DFT results

formula	system	method	remark	molecular adsorption energy (negative if bound) [eV]
pristine Co(0001)	ethanol adsorbed, 0.84 nm² surface unit cell	rev-vdW-DF2//r²SCAN+rVV10	this method missed its lab check on desorption	-0.63